{"compound": "MgBeSn2P4", "space_group": "I-4", "system": "(110) surface, ending in BeSnP2 over P and, on the other side, ending in P over MgSn", "method": "r²SCAN", "average surface energy of the two slab faces [J m-2]": 0.86, "unoccupied surface-state depth (Ec − Ess) [eV]": 0.47, "directionally averaged mean tensile surface stress f [N/m]": 0.6}
{"compound": "calcium iron oxide Ca4Fe9O17", "space_group": "C2", "system": "(100) slab, outermost layer a half-occupied layer of O, subsurface FeO and, on the other side, outermost layer a half-occupied layer of O, subsurface Ca", "method": "r²SCAN", "average surface energy of the two slab faces [J m-2]": 1.24, "directionally averaged mean tensile surface stress f [N/m]": 0.5}
{"compound": "titanium cobalt silicide TiCoSi", "space_group": "Pnma", "system": "(100) slab, outermost layer Co, subsurface Si and, on the other side, outermost layer Ti, subsurface Ti", "method": "r²SCAN", "average surface energy of the two slab faces [J m-2]": 2.60, "directionally averaged mean tensile surface stress f [N/m]": 1.4}
{"compound": "intermetallic MgAgAu4(110)", "space_group": "C2/m", "system": "outermost layer Au, subsurface Ag and, on the other side, outermost layer Au, subsurface Mg", "method": "r²SCAN", "average surface energy of the two slab faces [J m-2]": 1.04, "directionally averaged mean tensile surface stress f [N/m]": 1.3}
{"compound": "intermetallic ZrWMo(110)", "space_group": "Imma", "system": "outermost layer Zr, subsurface WMo and, on the other side, outermost layer WMo, subsurface Zr", "method": "r²SCAN", "average surface energy of the two slab faces [J m-2]": 3.12, "directionally averaged mean tensile surface stress f [N/m]": 2.7}
{"compound": "intermetallic ZrMn4Al8(101)", "space_group": "I4/mmm", "system": "outermost layer Al, subsurface Al and Mn2Al2 and, on the other side, outermost layer ZrMn2Al2, subsurface Al", "method": "r²SCAN", "average surface energy of the two slab faces [J m-2]": 1.72, "directionally averaged mean tensile surface stress f [N/m]": 0.1}
{"compound": "lanthanum magnesium antimonide La6Mg23Sb", "space_group": "Fm-3m", "system": "(111) slab, outermost layer 3 Mg, subsurface Mg and, on the other side, outermost layer 3 La, subsurface 3 Mg", "method": "r²SCAN", "average surface energy of the two slab faces [J m-2]": 0.89, "directionally averaged mean tensile surface stress f [N/m]": 0.4}
{"compound": "bismuth ruthenium oxide Bi2Ru2O7", "space_group": "Fd-3m", "system": "(111) slab, outermost layer 3 O, subsurface O and, on the other side, outermost layer 3 O, subsurface BiRu3", "method": "r²SCAN", "average surface energy of the two slab faces [J m-2]": 0.94, "directionally averaged mean tensile surface stress f [N/m]": 1.2}
{"compound": "intermetallic La2RhCuZn4(100)", "space_group": "Amm2", "system": "outermost layer LaCu, subsurface Zn and, on the other side, outermost layer Zn, subsurface Zn and LaRh", "method": "r²SCAN", "average surface energy of the two slab faces [J m-2]": 1.24, "directionally averaged mean tensile surface stress f [N/m]": 0.3}
{"compound": "intermetallic Y2Zr3Zn2(01-12)", "space_group": "R3m", "system": "outermost layer Zr, subsurface Zr and Zn and, on the other side, outermost layer Y, subsurface Y and Zr", "method": "r²SCAN", "average surface energy of the two slab faces [J m-2]": 1.63, "directionally averaged mean tensile surface stress f [N/m]": 1.3}
{"compound": "Sc7CBr12", "space_group": "R3", "system": "(13-41) surface, ending in 3 Br (out of CBr12) over Sc, 3 Sc, CBr9 (out of CBr12) and 3 Sc and, on the other side, ending in 3 Br (out of CBr12) over 3 Sc, CBr9 (out of CBr12) and 3 Sc", "method": "r2SCAN+rVV10", "average surface energy of the two slab faces [J m-2]": 0.40, "directionally averaged mean tensile surface stress f [N/m]": -0.1}
{"compound": "intermetallic CaCu5(10-11)", "space_group": "P6/mmm", "system": "outermost layer a half-occupied layer of Cu, subsurface Cu and Cu and, on the other side, outermost layer a half-occupied layer of Cu, subsurface CaCu2", "method": "r²SCAN", "average surface energy of the two slab faces [J m-2]": 1.42, "directionally averaged mean tensile surface stress f [N/m]": 1.1}